{"formula": "TaTe2", "sg": "P63/mmc, #194", "case": "atomically thin sheet, number of layers: 2", "xc": "PBE+D3(BJ)", "density of states within about 0.2 eV of the Fermi level [states/eV per atom]": 0.889}